Simulation summary

Within HSE06-D3//r2SCAN+rVV10, 1,3-diisopropyltriazene adsorbed on hydroxylated α-Al2O3(0001), with 15.3 bridging OH per nm² (molecular adsorption, coverage 0.73 nm⁻²) (remark: not checked against measurements) is found to have an electronic adsorption energy ΔE_ads, exothermic negative of -1.20 eV.
Within rev-vdW-DF2, Si-terminated Mo3Si(110) slab with adsorbed cyclo[CH(SiH3)CHCHCHCH] (remark: this method missed its lab check) is found to have an adsorbate binding energy (negative = attractive) of -2.02 eV and a ΔEf (vs. SiH4(g), CH4(g), H2(g)) of 3.97 eV.
Within ωB97M-V//r2SCAN+rVV10, NH3 adsorbed on hydroxylated tetragonal SrTiO3(001), SrO-ended, with 3.3 OH that bridge two Sr and 3.3 lattice OH per nm² (coverage 0.83 per nm², intact) (remark: not checked against measurements; the real surface's reconstruction is left out; the surface is metastable, as it has a lower form) is found to have an electronic adsorption energy ΔE_ads, exothermic negative of -0.67 eV.
Within r2SCAN+rVV10, HfCl4 adsorbed on bare β-Si3N4(0001) (coverage 0.67 per nm², intact) (remark: not checked against measurements; partly dissociated, with a bond stretched by over 18%; the surface is metastable, as it has a lower form) is found to have an electronic adsorption energy ΔE_ads, exothermic negative of -5.81 eV.
BCl3 adsorption on fluorinated bixbyite In2O3(111), bridging F coverage 3.4 nm⁻² (molecular adsorption, coverage 0.56 nm⁻²) was studied in r2SCAN+rVV10 (remark: not checked against measurements), where its electronic adsorption energy ΔE_ads, exothermic negative equals -2.27 eV.
Within RPBE//rev-vdW-DF2, H2 adsorbed on Ir(111) precovered with 3.1 acac per nm² (1.61 nm² cell, acac: acetylacetonate) (remark: the same calculation in rev-vdW-DF2 missed its lab check on clean surfaces; an adsorbed state may be short-lived; only a state on top of the layer, and a chemisorbed one may have been missed; it may split as it lands; the layer has a lower arrangement that the search missed; the search may have missed a lower arrangement of the layer) is found to have an adsorbate binding energy (negative = attractive) of 0.06 eV.
Within RPBE//rev-vdW-DF2, SiCl2(ads) on Si-terminated t-MoSi2(112) (N precoverage = 7.3 nm⁻²) (A = 1.24 nm²) (remark: the same calculation in rev-vdW-DF2 missed its lab check on clean surfaces; the surface itself rearranges; the layer has a lower arrangement that the search missed; may include a further rebuilding of the surface) is found to have an adsorbate binding energy (negative = attractive) of -1.15 eV and an E_ads − E_ads(clean surface), positive if weaker of 0.27 eV.
CH2NH adsorbed on Ni(111) was studied in r2SCAN+rVV10//rev-vdW-DF2 (remark: the same calculation in rev-vdW-DF2 missed its lab check), where its adsorbate binding energy (negative = attractive) equals -1.62 eV and its ΔEf (vs. CH4(g), NH3(g), H2(g)) equals 1.07 eV.